Relaxed structures from a DFT study of these cases:
- tris(acetylacetonato)iridium adsorbed on bare Ru(0001)
- the reaction Ir(acac)3 → C15H20IrO6* + H* (by C-H scission; Ir(acac)3 = tris(acetylacetonato)iridium) on bare Ru(0001)
- the reaction Ir(acac)3 → Ir(acac)2* + acac* (Ir(acac)3 = tris(acetylacetonato)iridium) on bare Ru(0001)

They can include metastable forms and reference structures, such as a clean host or a free molecule. Learned potentials proposed many of the starting structures, and made any amorphous part.

A slab (C15H21IrO6Ru100), relaxed in r2SCAN+rVV10 with the first 50 atoms held:
143
Lattice="13.485 0 0 -6.7425 11.6784 0 0 0 30" pbc="T T F"
Ru 0 1.557 6
Ru 2.697 1.557 6
Ru 5.394 1.557 6
Ru 8.091 1.557 6
Ru 10.788 1.557 6
Ru -1.348 3.893 6
Ru 1.348 3.893 6
Ru 4.045 3.893 6
Ru 6.742 3.893 6
Ru 9.44 3.893 6
Ru -2.697 6.228 6
Ru 0 6.228 6
Ru 2.697 6.228 6
Ru 5.394 6.228 6
Ru 8.091 6.228 6
Ru -4.045 8.564 6
Ru -1.348 8.564 6
Ru 1.348 8.564 6
Ru 4.045 8.564 6
Ru 6.742 8.564 6
Ru -5.394 10.9 6
Ru -2.697 10.9 6
Ru 0 10.9 6
Ru 2.697 10.9 6
Ru 5.394 10.9 6
Ru 1.348 0.779 8.126
Ru 4.045 0.779 8.126
Ru 6.742 0.779 8.126
Ru 9.44 0.779 8.126
Ru 12.136 0.779 8.126
Ru 0 3.114 8.126
Ru 2.697 3.114 8.126
Ru 5.394 3.114 8.126
Ru 8.091 3.114 8.126
Ru 10.788 3.114 8.126
Ru -1.348 5.45 8.126
Ru 1.348 5.45 8.126
Ru 4.045 5.45 8.126
Ru 6.742 5.45 8.126
Ru 9.44 5.45 8.126
Ru -2.697 7.786 8.126
Ru 0 7.786 8.126
Ru 2.697 7.786 8.126
Ru 5.394 7.786 8.126
Ru 8.091 7.786 8.126
Ru -4.045 10.121 8.126
Ru -1.348 10.121 8.126
Ru 1.348 10.121 8.126
Ru 4.045 10.121 8.126
Ru 6.742 10.121 8.126
Ru 5.387 1.553 10.241
Ru 9.443 3.88 10.248
Ru -2.689 6.211 10.235
Ru 0.004 6.228 10.247
Ru 2.7 6.226 10.249
Ru 8.08 6.233 10.245
Ru -1.34 8.568 10.238
Ru 1.35 8.562 10.246
Ru 4.042 8.561 10.243
Ru 6.744 8.57 10.25
Ru 2.699 1.542 10.251
Ru 0.002 1.551 10.252
Ru 8.093 1.551 10.253
Ru 10.788 1.578 10.266
Ru -1.354 3.883 10.257
Ru 1.347 3.889 10.253
Ru 4.045 3.894 10.251
Ru 6.737 3.889 10.253
Ru 5.389 6.222 10.253
Ru -4.054 8.575 10.253
Ru -5.381 10.892 10.255
Ru -2.71 10.894 10.263
Ru 0.003 10.903 10.255
Ru 2.701 10.9 10.258
Ru 5.394 10.903 10.267
Ru 9.439 0.735 12.296
Ru 1.346 0.792 12.306
Ru 4.035 0.821 12.3
Ru 6.744 0.778 12.283
Ru 12.14 0.766 12.302
Ru 0.031 3.098 12.298
Ru 2.696 3.108 12.3
Ru 5.364 3.097 12.296
Ru 8.052 3.082 12.31
Ru 4.045 5.443 12.307
Ru -1.284 5.454 12.281
Ru 1.357 5.452 12.297
Ru 6.69 5.474 12.287
Ru 9.422 5.464 12.26
Ru -2.677 7.761 12.258
Ru 0.041 7.766 12.282
Ru 2.694 7.785 12.301
Ru 5.388 7.783 12.294
Ru 8.025 7.766 12.285
Ru -1.315 10.14 12.309
Ru 1.376 10.131 12.295
Ru 4.045 10.111 12.303
Ru 6.711 10.141 12.301
Ru 10.795 3.152 12.528
Ru -4.057 10.056 12.505
H -0.846 10.112 14.237
H 7.656 3.105 14.281
O 9.398 5.22 14.309
O -2.61 7.964 14.318
C 9.739 3.881 14.404
C -2.93 9.304 14.397
C 11.084 3.528 14.744
C -4.269 9.696 14.728
C 8.594 3.048 14.902
C -1.778 10.134 14.879
H 8.867 2.002 15.028
H 11.267 2.486 15.004
H -4.418 10.742 14.988
H -2.058 11.173 15.044
H 0.161 2.965 15.075
H 6.668 10.341 15.057
C 8.198 8.83 15.247
C -1.417 4.423 15.279
H 0.706 4.628 15.398
H 6.072 8.699 15.404
C -0.061 3.886 15.619
Ir -3.382 6.607 15.63
O 8.351 7.61 15.591
C 6.868 9.416 15.604
O -1.621 5.623 15.66
H -1.4 9.68 15.803
H 8.25 3.475 15.852
H -0.033 3.682 16.696
H 6.868 9.63 16.679
O 9.363 5.315 16.961
O -2.699 7.933 16.959
C 9.428 5.545 18.217
C -2.834 7.743 18.216
H -2.622 9.796 18.739
H 9.207 3.511 18.805
H 7.716 4.44 18.823
C -3.463 6.655 18.829
H -1.15 8.85 18.891
C 8.782 4.485 19.057
C -2.23 8.828 19.056
H -3.494 6.672 19.909
H 8.907 4.67 20.121
H -2.426 8.685 20.116

A slab (C15H21IrO6Ru100), relaxed in r2SCAN+rVV10 with the first 50 atoms held:
143
Lattice="13.485 0 0 -6.7425 11.6784 0 0 0 30" pbc="T T F"
Ru 0 1.557 6
Ru 2.697 1.557 6
Ru 5.394 1.557 6
Ru 8.091 1.557 6
Ru 10.788 1.557 6
Ru -1.348 3.893 6
Ru 1.348 3.893 6
Ru 4.045 3.893 6
Ru 6.742 3.893 6
Ru 9.44 3.893 6
Ru -2.697 6.228 6
Ru 0 6.228 6
Ru 2.697 6.228 6
Ru 5.394 6.228 6
Ru 8.091 6.228 6
Ru -4.045 8.564 6
Ru -1.348 8.564 6
Ru 1.348 8.564 6
Ru 4.045 8.564 6
Ru 6.742 8.564 6
Ru -5.394 10.9 6
Ru -2.697 10.9 6
Ru 0 10.9 6
Ru 2.697 10.9 6
Ru 5.394 10.9 6
Ru 1.348 0.779 8.126
Ru 4.045 0.779 8.126
Ru 6.742 0.779 8.126
Ru 9.44 0.779 8.126
Ru 12.136 0.779 8.126
Ru 0 3.114 8.126
Ru 2.697 3.114 8.126
Ru 5.394 3.114 8.126
Ru 8.091 3.114 8.126
Ru 10.788 3.114 8.126
Ru -1.348 5.45 8.126
Ru 1.348 5.45 8.126
Ru 4.045 5.45 8.126
Ru 6.742 5.45 8.126
Ru 9.44 5.45 8.126
Ru -2.697 7.786 8.126
Ru 0 7.786 8.126
Ru 2.697 7.786 8.126
Ru 5.394 7.786 8.126
Ru 8.091 7.786 8.126
Ru -4.045 10.121 8.126
Ru -1.348 10.121 8.126
Ru 1.348 10.121 8.126
Ru 4.045 10.121 8.126
Ru 6.742 10.121 8.126
Ru -0.001 1.536 10.236
Ru -1.368 3.9 10.224
Ru -2.705 6.232 10.246
Ru -0.01 6.239 10.239
Ru 2.713 6.239 10.234
Ru -1.339 8.567 10.239
Ru 1.341 8.564 10.248
Ru -5.397 10.896 10.245
Ru 0.001 10.896 10.248
Ru 5.391 10.899 10.226
Ru 10.794 1.545 10.259
Ru 2.708 1.556 10.254
Ru 5.395 1.556 10.263
Ru 8.091 1.556 10.256
Ru 1.362 3.887 10.251
Ru 4.042 3.89 10.263
Ru 6.731 3.888 10.258
Ru 9.425 3.892 10.26
Ru 5.394 6.227 10.258
Ru 8.084 6.229 10.25
Ru -4.048 8.567 10.272
Ru 4.052 8.567 10.259
Ru 6.741 8.556 10.26
Ru -2.696 10.901 10.251
Ru 2.701 10.9 10.252
Ru -0.071 3.135 12.237
Ru 4.091 0.749 12.309
Ru 6.759 0.772 12.306
Ru 9.423 0.763 12.303
Ru 5.405 3.12 12.306
Ru 8.067 3.109 12.307
Ru 10.746 3.14 12.288
Ru 6.729 5.45 12.307
Ru 9.396 5.443 12.299
Ru -1.435 5.481 12.325
Ru 1.344 5.46 12.258
Ru 4.065 5.466 12.297
Ru -2.732 7.792 12.306
Ru 2.741 7.816 12.292
Ru 5.39 7.779 12.308
Ru 8.081 7.793 12.308
Ru -4.038 10.105 12.295
Ru -1.333 10.119 12.298
Ru 1.346 10.132 12.305
Ru 4.05 10.129 12.3
Ru 6.743 10.091 12.29
Ru 1.374 0.751 12.376
Ru 12.156 0.819 12.373
Ru 2.682 3.109 12.358
Ru 0.052 7.762 12.369
O -0.621 2.933 14.235
O 0.995 5.619 14.237
C 0.163 6.772 14.317
C -0.734 1.521 14.359
C -1.282 6.385 14.39
H -1.944 7.276 14.398
C 0.573 0.857 14.474
C 1.881 1.435 14.463
O 2.142 2.799 14.458
H 3.983 0.92 14.654
H -6.212 11.534 14.894
C 3.008 0.685 15.121
H 10.723 1.564 15.068
H -3.884 11.283 15.093
H 1.717 7.951 15.235
H 9.718 6.206 15.254
H 11.558 0.037 15.363
C 11.681 1.122 15.352
Ir 0.711 3.956 15.407
C 0.667 7.701 15.403
H 0.087 8.625 15.414
C -1.732 5.518 15.451
H 9.907 4.493 15.677
C 10.307 5.497 15.837
H 3.099 1.021 16.163
O -0.971 4.792 16.165
H 11.951 1.469 16.354
H 0.582 7.208 16.381
O 2.094 4.941 16.47
O 0.523 2.461 16.734
H -3.267 5.72 16.903
H 4.625 5.168 17.402
C 2.631 4.459 17.52
C 1.263 2.377 17.775
H 0.997 0.275 17.987
H 3.484 6.339 18.042
C 3.76 5.284 18.06
C 2.265 3.267 18.161
C 0.97 1.169 18.614
H -0.043 1.246 19.016
H 2.812 3.016 19.059
H 4.039 4.988 19.068
H 1.672 1.059 19.437

A slab (C15H21IrO6Ru100), relaxed in r2SCAN+rVV10 with the first 50 atoms held:
143
Lattice="13.485 0 0 -6.7425 11.6784 0 0 0 30" pbc="T T F"
Ru 0 1.557 6
Ru 2.697 1.557 6
Ru 5.394 1.557 6
Ru 8.091 1.557 6
Ru 10.788 1.557 6
Ru -1.348 3.893 6
Ru 1.348 3.893 6
Ru 4.045 3.893 6
Ru 6.742 3.893 6
Ru 9.44 3.893 6
Ru -2.697 6.228 6
Ru 0 6.228 6
Ru 2.697 6.228 6
Ru 5.394 6.228 6
Ru 8.091 6.228 6
Ru -4.045 8.564 6
Ru -1.348 8.564 6
Ru 1.348 8.564 6
Ru 4.045 8.564 6
Ru 6.742 8.564 6
Ru -5.394 10.9 6
Ru -2.697 10.9 6
Ru 0 10.9 6
Ru 2.697 10.9 6
Ru 5.394 10.9 6
Ru 1.348 0.779 8.126
Ru 4.045 0.779 8.126
Ru 6.742 0.779 8.126
Ru 9.44 0.779 8.126
Ru 12.136 0.779 8.126
Ru 0 3.114 8.126
Ru 2.697 3.114 8.126
Ru 5.394 3.114 8.126
Ru 8.091 3.114 8.126
Ru 10.788 3.114 8.126
Ru -1.348 5.45 8.126
Ru 1.348 5.45 8.126
Ru 4.045 5.45 8.126
Ru 6.742 5.45 8.126
Ru 9.44 5.45 8.126
Ru -2.697 7.786 8.126
Ru 0 7.786 8.126
Ru 2.697 7.786 8.126
Ru 5.394 7.786 8.126
Ru 8.091 7.786 8.126
Ru -4.045 10.121 8.126
Ru -1.348 10.121 8.126
Ru 1.348 10.121 8.126
Ru 4.045 10.121 8.126
Ru 6.742 10.121 8.126
Ru 5.391 1.555 10.247
Ru 10.792 1.561 10.23
Ru -1.352 3.889 10.244
Ru -0.004 6.225 10.248
Ru 1.346 8.565 10.244
Ru 4.042 8.555 10.244
Ru -5.38 10.907 10.234
Ru 2.69 10.907 10.236
Ru 5.387 10.91 10.239
Ru -0.014 1.551 10.256
Ru 2.705 1.567 10.262
Ru 8.085 1.566 10.263
Ru 1.349 3.891 10.256
Ru 4.042 3.898 10.256
Ru 6.74 3.896 10.253
Ru 9.44 3.891 10.26
Ru -2.692 6.229 10.252
Ru 2.693 6.227 10.259
Ru 5.396 6.234 10.263
Ru 8.087 6.226 10.262
Ru -4.05 8.558 10.252
Ru -1.353 8.563 10.254
Ru 6.736 8.558 10.273
Ru -2.695 10.903 10.254
Ru -0.001 10.9 10.25
Ru 1.397 0.801 12.292
Ru 4.05 0.776 12.305
Ru 6.746 0.783 12.305
Ru 9.405 0.796 12.288
Ru -0.006 3.125 12.302
Ru 2.699 3.131 12.308
Ru 5.396 3.119 12.305
Ru 8.077 3.102 12.299
Ru 10.804 3.089 12.297
Ru -1.32 5.442 12.297
Ru 1.333 5.435 12.302
Ru 4.043 5.434 12.304
Ru 6.708 5.416 12.293
Ru 9.456 5.428 12.325
Ru -2.654 7.82 12.287
Ru -0.013 7.782 12.298
Ru 2.655 7.756 12.294
Ru 8.091 7.78 12.332
Ru -3.999 10.137 12.286
Ru -1.345 10.124 12.306
Ru 1.302 10.134 12.285
Ru 3.979 10.123 12.348
Ru 6.799 10.16 12.276
Ru 12.174 0.734 12.383
Ru 5.371 7.809 12.356
H -3.279 5.887 14.11
O 6.793 10.617 14.329
O 5.15 8.462 14.434
C 4.14 9.427 14.397
C 4.403 10.84 14.427
C 5.702 11.527 14.371
O 7.983 7.79 14.537
H 8.508 5.312 14.585
H 2.566 7.945 14.627
H 3.589 11.442 14.826
C 9.382 5.897 14.899
H 2.065 9.612 15.004
H 0.111 1.519 15.085
C 2.896 8.905 15.066
C 8.988 7.289 15.224
H 11.854 1.68 15.338
C 12.688 0.975 15.353
Ir 6.717 9.011 15.606
H 9.865 5.398 15.739
H 3.115 8.685 16.12
C -3.797 7.978 16.196
H 12.803 0.57 16.363
H -2.887 7.506 16.547
O 6.61 7.334 16.703
O -5.285 9.744 16.743
C -4.133 9.21 16.789
O 5.502 10.055 16.8
H -2.533 10.589 16.859
H 5.281 5.186 17.641
C -3.099 9.967 17.559
C 5.871 7.22 17.733
C 4.978 9.554 17.854
H 3.335 10.901 17.948
H -2.395 9.295 18.047
C 5.841 5.839 18.315
C 5.111 8.243 18.313
H -3.574 10.619 18.289
H 6.856 5.443 18.374
C 4.123 10.531 18.607
H 4.728 11.392 18.898
H 4.559 7.989 19.207
H 5.376 5.816 19.297
H 3.676 10.086 19.493

A slab (C15H21IrO6Ru100), relaxed in r2SCAN+rVV10 with the first 50 atoms held:
143
Lattice="13.485 0 0 -6.7425 11.6784 0 0 0 30" pbc="T T F"
Ru 0 1.557 6
Ru 2.697 1.557 6
Ru 5.394 1.557 6
Ru 8.091 1.557 6
Ru 10.788 1.557 6
Ru -1.348 3.893 6
Ru 1.348 3.893 6
Ru 4.045 3.893 6
Ru 6.742 3.893 6
Ru 9.44 3.893 6
Ru -2.697 6.228 6
Ru 0 6.228 6
Ru 2.697 6.228 6
Ru 5.394 6.228 6
Ru 8.091 6.228 6
Ru -4.045 8.564 6
Ru -1.348 8.564 6
Ru 1.348 8.564 6
Ru 4.045 8.564 6
Ru 6.742 8.564 6
Ru -5.394 10.9 6
Ru -2.697 10.9 6
Ru 0 10.9 6
Ru 2.697 10.9 6
Ru 5.394 10.9 6
Ru 1.348 0.779 8.126
Ru 4.045 0.779 8.126
Ru 6.742 0.779 8.126
Ru 9.44 0.779 8.126
Ru 12.136 0.779 8.126
Ru 0 3.114 8.126
Ru 2.697 3.114 8.126
Ru 5.394 3.114 8.126
Ru 8.091 3.114 8.126
Ru 10.788 3.114 8.126
Ru -1.348 5.45 8.126
Ru 1.348 5.45 8.126
Ru 4.045 5.45 8.126
Ru 6.742 5.45 8.126
Ru 9.44 5.45 8.126
Ru -2.697 7.786 8.126
Ru 0 7.786 8.126
Ru 2.697 7.786 8.126
Ru 5.394 7.786 8.126
Ru 8.091 7.786 8.126
Ru -4.045 10.121 8.126
Ru -1.348 10.121 8.126
Ru 1.348 10.121 8.126
Ru 4.045 10.121 8.126
Ru 6.742 10.121 8.126
Ru 2.7 1.552 10.223
Ru 8.097 1.552 10.247
Ru 10.782 1.556 10.25
Ru 1.35 3.881 10.233
Ru 4.036 3.887 10.248
Ru 9.437 3.893 10.248
Ru -0.019 6.242 10.241
Ru 2.702 6.227 10.247
Ru 5.406 6.238 10.242
Ru -4.046 8.561 10.247
Ru 4.055 8.569 10.243
Ru 2.694 10.907 10.246
Ru 0 1.557 10.256
Ru 5.396 1.557 10.266
Ru -1.356 3.897 10.256
Ru 6.741 3.897 10.25
Ru -2.69 6.227 10.254
Ru 8.093 6.224 10.252
Ru -1.339 8.573 10.257
Ru 1.331 8.559 10.276
Ru 6.745 8.568 10.251
Ru -5.394 10.895 10.252
Ru -2.696 10.901 10.259
Ru 0.006 10.898 10.253
Ru 5.402 10.905 10.256
Ru 1.351 0.776 12.293
Ru 4.044 0.784 12.294
Ru 6.75 0.803 12.302
Ru 9.428 0.824 12.296
Ru 12.147 0.799 12.296
Ru -0.028 3.088 12.288
Ru 5.399 3.086 12.301
Ru 8.09 3.113 12.303
Ru 10.776 3.108 12.304
Ru -1.389 5.429 12.296
Ru 1.346 5.425 12.262
Ru 4.098 5.435 12.33
Ru 9.439 5.444 12.305
Ru 6.778 5.467 12.294
Ru -2.736 7.773 12.287
Ru 2.729 7.778 12.272
Ru 5.436 7.795 12.287
Ru 8.093 7.788 12.303
Ru -4.065 10.125 12.294
Ru 6.764 10.125 12.299
Ru -1.382 10.154 12.298
Ru 4.087 10.155 12.303
Ru 2.662 3.149 12.359
Ru 1.373 10.11 12.406
Ru -0.066 7.783 12.482
C 2.588 4.072 14.32
O 1.613 5.116 14.258
O 2.716 8.032 14.329
H 4.73 3.818 14.432
C 3.978 4.63 14.428
C 2.333 9.356 14.399
H 4.372 10.179 14.423
C -0.163 8.787 14.473
C 0.968 9.718 14.532
O 0.014 7.443 14.617
H -1.744 10.266 14.764
H -2.255 8.572 14.958
C 3.412 10.209 14.992
H 0.763 10.675 15.004
C -1.436 9.273 15.122
H 3.106 11.249 15.094
H 1.201 2.692 15.237
H 6.437 5.07 15.251
H 2.903 2.213 15.355
C 2.217 3.062 15.39
C 4.343 5.547 15.474
Ir 1.697 6.712 15.505
H 6.082 6.761 15.648
C 5.787 5.725 15.832
H 3.676 9.786 15.969
O 3.528 6.206 16.194
H -1.258 9.355 16.204
H 2.271 3.529 16.383
O 0.63 5.472 16.65
O 1.709 8.231 16.83
H 5.918 5.531 16.899
H -1.575 4.537 17.67
C 0.09 5.854 17.739
C 1.035 8.174 17.916
H 0.76 10.272 18.163
C -0.787 4.816 18.372
C 0.253 7.103 18.355
H -0.2 3.916 18.567
C 1.126 9.422 18.744
H 2.173 9.624 18.978
H -1.234 5.166 19.3
H -0.271 7.247 19.289
H 0.557 9.347 19.667

A slab (C15H21IrO6Ru100), relaxed in r2SCAN+rVV10 with the first 50 atoms held:
143
Lattice="13.485 0 0 -6.7425 11.6784 0 0 0 30" pbc="T T F"
Ru 0 1.557 6
Ru 2.697 1.557 6
Ru 5.394 1.557 6
Ru 8.091 1.557 6
Ru 10.788 1.557 6
Ru -1.348 3.893 6
Ru 1.348 3.893 6
Ru 4.045 3.893 6
Ru 6.742 3.893 6
Ru 9.44 3.893 6
Ru -2.697 6.228 6
Ru 0 6.228 6
Ru 2.697 6.228 6
Ru 5.394 6.228 6
Ru 8.091 6.228 6
Ru -4.045 8.564 6
Ru -1.348 8.564 6
Ru 1.348 8.564 6
Ru 4.045 8.564 6
Ru 6.742 8.564 6
Ru -5.394 10.9 6
Ru -2.697 10.9 6
Ru 0 10.9 6
Ru 2.697 10.9 6
Ru 5.394 10.9 6
Ru 1.348 0.779 8.126
Ru 4.045 0.779 8.126
Ru 6.742 0.779 8.126
Ru 9.44 0.779 8.126
Ru 12.136 0.779 8.126
Ru 0 3.114 8.126
Ru 2.697 3.114 8.126
Ru 5.394 3.114 8.126
Ru 8.091 3.114 8.126
Ru 10.788 3.114 8.126
Ru -1.348 5.45 8.126
Ru 1.348 5.45 8.126
Ru 4.045 5.45 8.126
Ru 6.742 5.45 8.126
Ru 9.44 5.45 8.126
Ru -2.697 7.786 8.126
Ru 0 7.786 8.126
Ru 2.697 7.786 8.126
Ru 5.394 7.786 8.126
Ru 8.091 7.786 8.126
Ru -4.045 10.121 8.126
Ru -1.348 10.121 8.126
Ru 1.348 10.121 8.126
Ru 4.045 10.121 8.126
Ru 6.742 10.121 8.126
Ru 0.005 1.559 10.248
Ru 8.098 1.557 10.243
Ru 9.443 3.886 10.246
Ru -2.691 6.224 10.245
Ru 5.389 6.229 10.244
Ru -4.043 8.571 10.247
Ru -1.345 8.567 10.248
Ru 1.343 8.566 10.247
Ru 4.044 8.567 10.245
Ru -0.001 10.899 10.248
Ru 2.702 10.901 10.248
Ru 5.394 10.892 10.246
Ru 2.702 1.556 10.261
Ru 5.392 1.552 10.256
Ru 10.793 1.566 10.26
Ru -1.354 3.893 10.257
Ru 1.36 3.897 10.262
Ru 4.045 3.895 10.256
Ru 6.752 3.889 10.257
Ru 0.004 6.234 10.251
Ru 2.697 6.23 10.25
Ru 8.097 6.23 10.255
Ru 6.745 8.557 10.255
Ru -5.39 10.898 10.259
Ru -2.696 10.901 10.257
Ru 4.063 0.727 12.29
Ru 1.365 0.777 12.331
Ru 6.757 0.762 12.298
Ru 9.391 0.754 12.293
Ru 2.704 3.12 12.334
Ru 5.419 3.115 12.318
Ru 8.083 3.102 12.289
Ru 0.004 3.169 12.292
Ru -1.347 5.512 12.286
Ru 1.358 5.494 12.29
Ru 4.029 5.503 12.282
Ru 6.765 5.479 12.287
Ru 9.422 5.481 12.29
Ru -2.702 7.791 12.301
Ru 0.002 7.786 12.305
Ru 2.694 7.795 12.304
Ru 5.38 7.763 12.294
Ru 8.103 7.767 12.294
Ru -4.014 10.103 12.296
Ru -1.346 10.121 12.305
Ru 1.35 10.128 12.3
Ru 3.999 10.09 12.286
Ru 6.74 10.07 12.314
Ru 12.127 0.722 12.35
Ru 10.771 3.135 12.465
H 10.068 3.76 14.046
H 5.41 4.109 14.053
C 11.971 2.51 14.342
C 13.152 0.243 14.388
O -0.319 3.197 14.385
H 6.96 9.774 14.365
O 0.939 0.765 14.452
C 11.988 1.062 14.469
H 5.197 2.333 14.555
O 2.753 2.967 14.562
C 10.797 3.255 14.849
H 11.098 0.612 14.895
C 5.068 3.381 14.868
C 6.357 10.527 14.94
H 5.339 10.151 15.033
C 3.66 3.645 15.231
H 10.106 2.628 15.411
H -2.369 4.133 15.409
Ir 1.102 2.421 15.635
H 5.762 3.602 15.679
H 6.859 10.526 15.917
C 3.375 4.582 16.209
H 4.21 5.184 16.541
O 2.519 1.572 16.762
O -0.428 1.869 16.801
O 1.119 4.079 16.763
C 2.131 4.851 16.805
H 1.516 6.868 16.889
C 1.934 6.12 17.571
H -2.873 11.17 17.668
C 2.239 0.844 17.77
C -0.254 1.142 17.839
H 11.289 0.278 17.901
H 2.876 6.509 17.955
C 0.96 0.628 18.302
C 3.432 0.184 18.391
H 1.223 5.968 18.381
C 11.958 0.828 18.567
H 4.191 0.936 18.613
H 11.453 1.758 18.832
H 0.908 0 19.18
H -3.566 11.32 19.298
H 12.132 0.24 19.465

A slab (C15H21IrO6Ru100), relaxed in r2SCAN+rVV10 with the first 50 atoms held:
143
Lattice="13.485 0 0 -6.7425 11.6784 0 0 0 30" pbc="T T F"
Ru 0 1.557 6
Ru 2.697 1.557 6
Ru 5.394 1.557 6
Ru 8.091 1.557 6
Ru 10.788 1.557 6
Ru -1.348 3.893 6
Ru 1.348 3.893 6
Ru 4.045 3.893 6
Ru 6.742 3.893 6
Ru 9.44 3.893 6
Ru -2.697 6.228 6
Ru 0 6.228 6
Ru 2.697 6.228 6
Ru 5.394 6.228 6
Ru 8.091 6.228 6
Ru -4.045 8.564 6
Ru -1.348 8.564 6
Ru 1.348 8.564 6
Ru 4.045 8.564 6
Ru 6.742 8.564 6
Ru -5.394 10.9 6
Ru -2.697 10.9 6
Ru 0 10.9 6
Ru 2.697 10.9 6
Ru 5.394 10.9 6
Ru 1.348 0.779 8.126
Ru 4.045 0.779 8.126
Ru 6.742 0.779 8.126
Ru 9.44 0.779 8.126
Ru 12.136 0.779 8.126
Ru 0 3.114 8.126
Ru 2.697 3.114 8.126
Ru 5.394 3.114 8.126
Ru 8.091 3.114 8.126
Ru 10.788 3.114 8.126
Ru -1.348 5.45 8.126
Ru 1.348 5.45 8.126
Ru 4.045 5.45 8.126
Ru 6.742 5.45 8.126
Ru 9.44 5.45 8.126
Ru -2.697 7.786 8.126
Ru 0 7.786 8.126
Ru 2.697 7.786 8.126
Ru 5.394 7.786 8.126
Ru 8.091 7.786 8.126
Ru -4.045 10.121 8.126
Ru -1.348 10.121 8.126
Ru 1.348 10.121 8.126
Ru 4.045 10.121 8.126
Ru 6.742 10.121 8.126
Ru 5.395 1.555 10.248
Ru 8.092 1.565 10.246
Ru 1.347 3.87 10.241
Ru 6.746 3.889 10.249
Ru 9.435 3.887 10.247
Ru -2.707 6.235 10.243
Ru -0.001 6.234 10.246
Ru 2.706 6.236 10.233
Ru -1.363 8.571 10.243
Ru 1.358 8.56 10.249
Ru 4.047 8.571 10.223
Ru -5.392 10.902 10.247
Ru -0.011 1.561 10.257
Ru 2.694 1.564 10.254
Ru 10.787 1.564 10.253
Ru -1.335 3.881 10.276
Ru 4.044 3.885 10.256
Ru 5.393 6.229 10.255
Ru 8.083 6.233 10.256
Ru -4.05 8.565 10.251
Ru 6.746 8.568 10.253
Ru -2.694 10.904 10.252
Ru -0.003 10.897 10.251
Ru 2.696 10.903 10.266
Ru 5.392 10.9 10.259
Ru 12.123 0.735 12.298
Ru 1.38 0.754 12.288
Ru 4.05 0.782 12.306
Ru 6.743 0.78 12.303
Ru 9.413 0.774 12.301
Ru 2.733 3.088 12.295
Ru 5.404 3.109 12.304
Ru 8.056 3.08 12.296
Ru 4.082 5.439 12.287
Ru 6.718 5.45 12.295
Ru -1.358 5.483 12.271
Ru 1.372 5.463 12.262
Ru 9.388 5.471 12.307
Ru -2.727 7.818 12.287
Ru -0.014 7.838 12.331
Ru 5.394 7.79 12.293
Ru 8.076 7.804 12.298
Ru -4.051 10.124 12.302
Ru -1.382 10.144 12.295
Ru 1.369 10.14 12.302
Ru 4.041 10.118 12.294
Ru 6.748 10.103 12.293
Ru 10.785 3.137 12.4
Ru 2.684 7.738 12.358
Ru 0.032 3.06 12.488
O -1.568 5.362 14.33
O 1.503 5.848 14.259
C 1.926 7.213 14.32
C 10.957 4.375 14.396
H 9.217 5.73 14.389
C 0.751 8.143 14.426
H 1.082 9.199 14.424
C -0.8 2.489 14.47
C 11.316 3.009 14.527
O 0.281 3.308 14.621
H 12.186 0.381 14.75
H 0.422 0.782 14.967
H 10.587 2.36 15.005
C 9.675 4.89 14.972
C -0.596 1.142 15.119
H 8.928 4.105 15.086
H 3.807 6.688 15.242
H -0.834 10.067 15.264
C 2.986 7.391 15.392
H 3.388 8.406 15.354
Ir 0.08 5.131 15.509
C -0.222 8.008 15.475
H -2.135 8.923 15.633
C -1.091 9.174 15.835
H 9.902 5.353 15.939
H 12.715 1.253 16.199
O -0.387 6.973 16.196
H 2.551 7.213 16.384
O 1.684 4.817 16.654
O -1.246 4.383 16.831
H -1 9.373 16.905
H 3.552 3.28 17.694
C 1.62 4.157 17.742
C -0.864 3.827 17.918
H 10.893 2.605 18.149
C 0.453 3.681 18.359
C 2.957 3.898 18.37
H 3.49 4.842 18.49
C 11.491 3.294 18.749
H 10.835 4.119 19.035
H 0.589 3.153 19.292
H 2.87 3.4 19.332
H 11.841 2.787 19.645
